DFT results

Hf2TiSiO8 in Cmm2, no. 35, -3% biaxial strain in the (001) plane by GGA-PBEsol -> calculated minimum direct band gap 2.218 eV